| compound | symmetry | system | method | remark | result |
|---|---|---|---|---|---|
| GeBiSbTe4 | I-4m2 | - | MACE-MPA-0 (machine-learned potential) | without LO-TO splitting | highest optical phonon frequency at Γ 122 cm^-1 |
| rutile VO2 | P42/mnm | ε_biax = +0.5% in the (001) plane | PBEsol | doubtful | near-Fermi-level density of states (DOS, window half-width ≈ 0.2 eV) 0.784 states/eV per atom; energy difference ΔE with respect to the unstrained lattice 0.472 meV per atom; mean biaxial stress (tension positive) 2.166 GPa |
| ordered GeS0.25Se0.5Te0.25 | Pm | - | r2SCAN | - | mh* (harmonic average over directions) 0.491 m_0 |
| WReS3Te | P3m1 | fixed VReS3Te cell | LDA | - | near-Fermi-level density of states (DOS, window half-width ≈ 0.2 eV) 0.468 states/eV per atom; largest local magnetic moment (spin contribution) 0.000 μ_B |
| MnGa4 | Im-3m | - | PET-OMat-S (machine-learned potential) | - | mean atomic volume 17.7 A^3/atom |
| CdCoF4 | Cmmm | - | PBEsol+U | - | conduction-band effective mass 0.47 m_0 |
| NaBiO2 | P4mm | - | LDA (VWN) | - | calculated bandgap energy 0.95 eV |
| ordered InP0.4As0.6 | Imm2 | - | GFN1-xTB (tight binding) | - | ΘD (elastic) 205.5 K |